PBE predicts that WC-type WN (11-20) (14.4 Å film) has a mean nearest-neighbor separation of 2.163 angstrom, a slab thickness between the outermost nuclei of 12.78 angstrom and a minimum interatomic distance of 2.108 angstrom.
PBEsol predicts that PdPt2Co3O6 (010) (C2/m) (12.7 Å film) has a mean nearest-neighbor separation of 1.894 angstrom, a slab thickness between the outermost nuclei of 11.22 angstrom and a minimum interatomic distance of 1.824 angstrom.
PBE gives tetragonal WSi2 (100) (8.1 Å film) a mean nearest-neighbor separation of 2.563 angstrom, a slab thickness between the outermost nuclei of 6.397 angstrom and a minimum interatomic distance of 2.525 angstrom.
PBEsol predicts that the (001) surface of orthorhombic CaTiO3 (Pnma) (8.0 Å film) has a mean nearest-neighbor separation of 1.957 angstrom, a slab thickness between the outermost nuclei of 7.157 angstrom and a minimum interatomic distance of 1.752 angstrom.
PBE predicts that Ga3Al2As4Sb (010) (Imm2) (4.1 Å film) has a mean nearest-neighbor separation of 2.446 angstrom, a slab thickness between the outermost nuclei of 2.963 angstrom and a minimum interatomic distance of 2.407 angstrom.
PBEsol gives AgCrTe2 (11-20) (P-3m1) (8.3 Å film) a mean nearest-neighbor separation of 2.667 angstrom, a slab thickness between the outermost nuclei of 6.626 angstrom and a minimum interatomic distance of 2.591 angstrom.
r2SCAN+D3(BJ) gives a 2D form of ordered W0.25Mo0.75S2 (Cm) (2 layers) a mean nearest-neighbor separation of 2.400 angstrom, a z_max − z_min of the atomic positions of 9.307 angstrom and a mean interlayer d-spacing of 6.193 angstrom.
LDA predicts that the (100) surface of HfZrO4 (Pmmn) (7.1 Å film) has a mean nearest-neighbor separation of 1.997 angstrom, a slab thickness between the outermost nuclei of 5.669 angstrom and a minimum interatomic distance of 1.970 angstrom.